DFT results

tetragonal ScB₄Sb₅ in I4̄ / GGA-PBEsol / hole mass (harmonic mean over directions) 0.398 m_e
CrFeH in Pmma / r²SCAN / volume 7.7 Å³ per atom
TiPdAu in I4mm, -1% uniaxial strain along [110] / r²SCAN / volume 15.9 Å³ per atom
tetragonal Ba-Sr-Ca-Zn compound Ba₅Sr₃Ca₂Zn₂ in I4mm, I4mm order with 29% unlike pairs / HSE (remark: doubtful: it includes the strain energy of another functional's geometry) / formation energy -0.03 eV per atom
monoclinic C₂H₆Zn in P2₁/c / r2SCAN+D3(BJ) / formation energy -0.08 eV per atom
tetragonal tungsten silicide WSi in P4/nmm / r2SCAN-L / volume 14.1 Å³ per atom
3R-MoSSe / optB88-vdW / volume 19.9 Å³ per atom
tetragonal CdZn₄S₂Se₃ in I4̄m2 / PBEsol+D3(BJ) (remark: without LO-TO splitting) / highest zone-center phonon frequency 321 cm⁻¹